Simulation summary

According to PET-OMAD-S (machine-learned potential), body-centered cubic barium has a bulk elastic modulus of 7 GPa. Experiment gives it a bulk modulus of 10.3 GPa (bcc, 298 K, annealed).
According to PET-OMAD-S (machine-learned potential), AlCu2Hf (Fm-3m) (using the TiCu2Al cell parameters) has a bulk elastic modulus of 196 GPa.
At the PBEsol level, Al2Ca3Si2 (Immm) shows a bulk elastic modulus of 52 GPa.
At the PBEsol level, InAl2N2Sb (I-4m2) shows a bulk elastic modulus of 104 GPa.
According to SevenNet-0 (machine-learned potential), MoW2RuC4 (Pmm2) has a bulk elastic modulus of 263 GPa.
At the PET-OMAD-S (machine-learned potential) level, Cu (copper) (at p = 6 GPa) shows a bulk elastic modulus of 183 GPa. Experiment gives Cu (Fm-3m) at ambient pressure a bulk modulus of 138 GPa (293 K, 99.9% purity).
At the PET-OMAD-S (machine-learned potential) level, Ta2MoB6 (R-3m) shows a bulk elastic modulus of 269 GPa.
According to PET-OMAD-S (machine-learned potential), BeZnS2 (P-4m2) has a bulk elastic modulus of 84 GPa.